First-principles data

amorphous SiO2 with 4.1 OH per nm², band of the bend of CH bonded to two C and Hf (the 2nd highest in wavenumber of 6 such; one mode per cell) at the reacting site after the step O-H* + (O)2Hf(C5H5)(NMe2)* → (O)3Hf(C5H5)* + HNMe2 (earlier: HfCp(NMe2)3 binds at O-H and loses NMe2 as HNMe2, then the grafted group loses NMe2 as HNMe2 to another O-H), 1.5 nm² cell
functional: r2SCAN+rVV10
remark: such values missed their lab check in r2SCAN+rVV10; one small patch, and a learned potential made the glass; the product may have lower forms
harmonic normal-mode frequency: 1279 1/cm
harmonic frequency ω of the deuterated analog (D for H): 1005 1/cm